Calculated properties

## [Pt(C2O4)(OH)(H2O)]⁻(aq), square planar, singlet, ligand bound by 2 carboxyl O; ligand, in any protonation state: oxalate
B3LYP-D4/C-PCM with 12 explicit outer waters results
mean bond length from Pt to the ligand's carboxyl O: 2.035 Å
mean bond length from Pt to hydroxide: 2.015 Å
mean bond length from Pt to water: 2.055 Å
number of hydrogen bonds donated to the outer waters: 2
number of hydrogen bonds accepted from the outer waters: 8